Compound; Symmetry; Theory; Volume [Å³ per atom]
LiNbO6SrZr; F-43m; optB88-vdW; 13